At the HSE06 on r²SCAN geometries level, a Zn atom (bonded to 4 O at 1.88 to 2.13 Å) in amorphous InGaZnO4 of low density (5.53 g/cm³) (defect-free, quenched sample 2) (remark: such values missed their lab check; a learned potential made the glass) shows a ⁶⁷Zn NMR quadrupolar coupling parameter C_Q of 30.0 MHz.